Simulation summary

C₂CoN₂S₂ [C2/m] was studied in r2SCAN+rVV10, where its Vzz at the Co nucleus equals -12.5 ×10²¹ V/m², its Co quadrupolar asymmetry parameter ηQ equals 0.96, its Co quadrupolar coupling magnitude equals 127 MHz, its highest Co NQR frequency equals 24.5 MHz, its Vzz at the C nucleus equals -3.03 ×10²¹ V/m² and its C quadrupolar asymmetry parameter ηQ equals 0.11.
Within r2SCAN, Sr2Ag3Al4Si [P-4m2] is found to have an average volume per atom of 21.5 Å^3/atom.
CeCmCl5 [P21/m] was studied in r2SCAN+U, where its maximum local spin magnetic moment μ_spin within a sphere equals 6.85 μB.
(NH₄)₂C₄O₄ [P2₁/c] was studied in r2SCAN+rVV10, where its calculated direct gap Eg^dir equals 3.22 eV.
Within r2SCAN, Ag₂Mg₃Zn₄ [C2/m] is found to have a mean atoms-in-molecules (AIM) charge on Mg of 1.52 e, a mean atoms-in-molecules (AIM) charge on Ag of -1.18 e and a mean atoms-in-molecules (AIM) charge on Zn of -0.55 e.
K₃S₆Tl₂U [P-1] was studied in r2SCAN+rVV10 shifted to the HSE06 gap, where its calculated energy difference ΔE (absorption onset minus band gap) equals 0.05 eV, its direct absorption edge (α = 10 μm⁻¹) equals 0.97 eV, its α at 589 nm (direct transitions only) equals 14 per μm and its theoretical maximum power conversion efficiency of a 0.5 μm thick solar cell from direct absorption equals 22.4 %.
Within r2SCAN, Cr₄N [I4₁md] is found to have a density of states at the Fermi energy of 0.45 per eV per atom.
C₁₇H₁₆O₃S [P-1] was studied in r2SCAN, where its r2SCAN band gap without spin-orbit coupling equals 3.18 eV.
Ca₂Ir₃MnSi₄ [P-4m2] was studied in r2SCAN, where its Mn quadrupolar coupling magnitude equals 18.7 MHz and its highest Mn NQR frequency equals 5.62 MHz.
Y5Al4 [C2/m] was studied in r2SCAN, where its mean atoms-in-molecules (AIM) charge on Y equals 1.39 e and its mean atoms-in-molecules (AIM) charge on Al equals -1.74 e.
Within r2SCAN, Co₂RuZr₈ [C2/m] is found to have a mean interband ε″ (800–2500 nm) of 44.
CoLaSi [P2₁/c] was studied in r2SCAN, where its distance between the nearest cobalt and silicon atoms equals 2.24 angstrom and its distance between the nearest lanthanum and cobalt atoms equals 2.69 angstrom.
Within r2SCAN, Ga₅Pd₂Sc₅ [Immm] is found to have an Im ε_inter at ħω = 3 eV of 11 and an Im ε_inter at ħω = 5 eV of 10.
Within HSE06, AsCuGeS [R3m] is found to have a calculated direct gap Eg^dir of 0.39 eV, a calculated band gap in the presence of spin-orbit coupling of 0.39 eV and a calculated SOC-corrected minimum direct gap of 0.39 eV.
Ca3Pd2Au7 [R-3m] was studied in r2SCAN, where its L* equals 79, its a* (CIELAB colour) equals 2, its yellowness (b*) equals 0.00 and its CIELAB chroma C* equals 2.
Ca₈In₂Si [Immm] was studied in r2SCAN, where its product of resistivity and electron mean free path along the least favourable axis equals 104 ×10⁻¹⁶ Ω m² and its degree of spin polarization of the current equals 21 %.